{"compound": "BL ZrTe5", "method": "r2SCAN+rVV10", "remark": "this method failed a lab check: work of separation", "separation energy per unit area [J/m2]": 0.256}
{"compound": "cubic copper tantalum sulfide (110) on a cubic zinc sulfide (110) substrate", "method": "r2SCAN+rVV10", "work of separation per unit area [J/m2]": 0.818, "minimum distance across the interface d_min [Å]": 2.19, "interfacial dipole [eV]": -0.296}
{"compound": "Fm-3m LaBi(100) on Pnma SrCO3(101)", "method": "r2SCAN+rVV10 with HSE06 band edges", "remark": "this method failed a lab check: a barrier's change between two metals on one substrate", "electron injection barrier [eV]": 1.84, "hole injection barrier [eV]": 4.56}
{"compound": "hexagonal niobium diboride (10-11) on a hexagonal zirconium (0001) substrate", "method": "r2SCAN+rVV10", "work of separation per unit area [J/m2]": 4.24, "minimum distance across the interface d_min [Å]": 2.36, "contact potential difference (CPD) [eV]": 0.00205}
{"compound": "amorphous zirconia–Hf3Pt interface", "method": "r2SCAN with HSE06 band edges", "remark": "a learned potential made the glass; doubtful", "hole injection barrier [eV]": 4.24}
{"compound": "CaMoN3", "space_group": "C2/m, #12", "method": "HSE06", "calculated VBM–CBM gap [eV]": 1.75}
{"compound": "orthorhombic SrCaSn (001)/cubic iron disulfide (100) interface", "method": "r2SCAN+rVV10 with HSE06 band edges", "valence-band offset (SrCaSn minus FeS2) [eV]": 1.63, "conduction-band offset (SrCaSn minus FeS2) [eV]": 0.00542}
{"compound": "cubic iridium (110) on a cubic dysprosium oxide (110) substrate", "method": "r2SCAN+rVV10", "remark": "this method failed a lab check: work of separation", "work of separation per unit area [J/m2]": 2.47}
{"compound": "BiTeBr on WSi2N4", "method": "r2SCAN+rVV10", "adhesion energy [meV/Å^2]": 14.0, "interlayer separation [Å]": 3.36, "interfacial dipole [eV]": 0.0736}
{"compound": "chromium (110) deposited on tantalum pentoxide (100)", "method": "r2SCAN+rVV10 with HSE06 band edges", "electron injection barrier [eV]": 0.930}
{"compound": "R-3m PtCoO2(01-12) on P6/mmm AlB2(10-11), fit 2", "method": "r2SCAN+rVV10", "work of separation per unit area [J/m2]": 2.48, "minimum distance across the interface d_min [Å]": 1.47, "contact potential difference (CPD) [eV]": 0.529}
{"compound": "SnSb2Te4/PtTeS vdW heterojunction", "method": "r2SCAN+rVV10 with HSE06 band edges", "remark": "unreliable, as it has next to no gap", "conduction-band offset (SnSb2Te4 minus PtTeS) [eV]": 0.254}
{"compound": "orthorhombic platinum silicide (101) on a cubic ZrIr3 (110) substrate", "method": "r2SCAN+rVV10", "work of separation per unit area [J/m2]": 4.57, "minimum distance across the interface d_min [Å]": 2.27, "contact potential difference (CPD) [eV]": 0.323}
{"compound": "cubic silver (110) on a cubic gadolinium titanate (110) substrate", "method": "r2SCAN+rVV10", "remark": "this method failed a lab check: work of separation", "work of separation per unit area [J/m2]": 0.624}
{"compound": "LaMn2Si2", "space_group": "I4/mmm, #139", "method": "r2SCAN", "bulk modulus K [GPa]": 87}
{"compound": "film of cubic aluminum (100) on tetragonal barium molybdate (001)", "method": "r2SCAN+rVV10 with HSE06 band edges", "remark": "this method failed a lab check: a barrier's change between two metals on one substrate", "electron injection barrier [eV]": 0.661, "hole injection barrier [eV]": 4.86}
{"compound": "cubic scandium arsenide (100) on a hexagonal pentatitanium trisilicide (10-10) substrate", "method": "r2SCAN+rVV10", "work of separation per unit area [J/m2]": 2.57, "minimum distance across the interface d_min [Å]": 2.55, "contact potential difference (CPD) [eV]": 0.661}
{"compound": "Pm-3m ScAl3(100) on P42/mnm ZnF2(110)", "method": "r2SCAN+rVV10", "minimum distance across the interface d_min [Å]": 1.87, "interfacial dipole [eV]": -1.62}
{"compound": "monolayer MoS2 on Ru(0001)", "method": "r2SCAN+rVV10", "work per unit area to rigidly separate the interface [J/m2]": 1.75, "interface distance d [Å]": 2.26, "WF of the contact [eV]": 5.07, "ΔE_vac on adding the sheet [eV]": -0.248}
{"compound": "amorphous AlLaO3 on GaN", "method": "dielectric-dependent PBE0", "remark": "a learned potential made the glass", "calculated energy gap of the insulator [eV]": 6.15}
{"compound": "film of rhombohedral antimony (0001) on tetragonal Si3Ge (110) [diamond structure (100)]", "method": "r2SCAN+rVV10 with HSE06 band edges", "remark": "this method failed a lab check: a barrier's change between two metals on one substrate", "electron injection barrier [eV]": 0.0942, "hole injection barrier [eV]": 0.731}
{"compound": "Fm-3m Rh(110) on P21/c Sr2B2O5(001)", "method": "r2SCAN+rVV10 with HSE06 band edges", "remark": "this method failed a lab check: a barrier's change between two metals on one substrate", "electron injection barrier [eV]": 2.49, "hole injection barrier [eV]": 3.68}
{"compound": "F-43m AlP(110) on Fm-3m SrS(100)", "method": "r2SCAN+rVV10", "work of separation per unit area [J/m2]": 0.467, "minimum distance across the interface d_min [Å]": 2.35, "interfacial dipole [eV]": 1.51}
{"compound": "monoclinic molybdenum ditelluride (001) on a rhombohedral molybdenum disulfide (0001) substrate", "method": "r2SCAN+rVV10", "minimum distance across the interface d_min [Å]": 3.52, "interfacial dipole [eV]": -0.117}
{"compound": "film of cubic tantalum (100) on rhombohedral gallium oxide (01-12)", "method": "r2SCAN+rVV10 with HSE06 band edges", "remark": "this method failed a lab check: a barrier's change between two metals on one substrate", "electron injection barrier [eV]": 0.635, "hole injection barrier [eV]": 4.00}
{"compound": "cubic Sc4C3 (100)/tetragonal strontium peroxide (001) interface", "method": "r2SCAN+rVV10 with HSE06 band edges", "valence-band offset (Sc4C3 minus SrO2) [eV]": 2.84, "conduction-band offset (Sc4C3 minus SrO2) [eV]": -0.900}
{"compound": "tetragonal silver aluminum sulfide (101)/tetragonal lanthanum oxytelluride (103) interface, coincidence cell 2", "method": "r2SCAN+rVV10 with HSE06 band edges", "valence-band offset (AgAlS2 minus La2O2Te) [eV]": -1.38, "conduction-band offset (AgAlS2 minus La2O2Te) [eV]": -0.810}
{"compound": "film of tungsten (110) [Pm-3n] on cubic TiPtGe (110)", "method": "r2SCAN+rVV10 with HSE06 band edges", "remark": "this method failed a lab check: a barrier's change between two metals on one substrate", "electron injection barrier [eV]": 0.908, "hole injection barrier [eV]": 0.597}
{"compound": "tetragonal hafnium dihydride (101) on a cubic copper (111) substrate", "method": "r2SCAN+rVV10", "work of separation per unit area [J/m2]": 2.66, "minimum distance across the interface d_min [Å]": 1.94, "contact potential difference (CPD) [eV]": -1.19}
{"compound": "Fm-3m Pd(100) on Cmcm InVO4(010), fit 2", "method": "r2SCAN+rVV10", "remark": "this method failed a lab check: work of separation", "work of separation per unit area [J/m2]": 1.44}
{"compound": "film of tetragonal tantalum dioxide (100) on hexagonal copper aluminum oxide (11-20)", "method": "r2SCAN+rVV10 with HSE06 band edges", "remark": "this method failed a lab check: a barrier's change between two metals on one substrate", "electron injection barrier [eV]": 1.25, "hole injection barrier [eV]": 2.25}
{"compound": "Ca2Pt3O8", "space_group": "R-3m", "method": "r2SCAN", "ion-clamped dielectric constant (r²SCAN)": 5.20}